Formula & Symmetry & Method & Result \\
\hline
PbHgO & No. 129 & r²SCAN+rVV10 & Pb 6s contribution to N(E$_F$) in states per eV per Pb atom 0.030; Pb 6p contribution to N(E$_F$) in states per eV per Pb atom 0.013; Hg 5d contribution to N(E$_F$) in states per eV per Hg atom 0.00; O 2p contribution to N(E$_F$) in states per eV per O atom 0.045 \\
CsNa2GaF6 & R3 & r²SCAN & theoretical band gap 6.72 eV \\